HISS predicts that VSnS2Te2 in P3m1, #156 has a maximum site-projected spin moment of 1.978 μB. HSE12s gives YHfSb in I4/mmm, #139 a V/N of 25.0 Å³ per atom.